{"compound": "β-pyrochlore Os2KO6", "method": "vdW-DF2", "spin moment of Os [μB]": 0.00}